Formula & Symmetry & System & Theory & Remark & Isotropic part of the ⁷⁵As hyperfine interaction [MHz] & b(⁷⁵As) (anisotropic hf term, A∥ = a + 2b) [MHz] \\
\hline
zinc-blende GaAs & F-43m & As on Ga's site next to Te on As's site, charge 0, spin 1/2, about C3v symmetry, nucleus: As with 4 Ga at 2.44 to 2.45 Å, 5.53 Å from the atom with the most spin, mean of 3 alike & DD-PBE0 on HSE06 geometries & the isotropic part lacks core polarization & 51.5 & 3.78 \\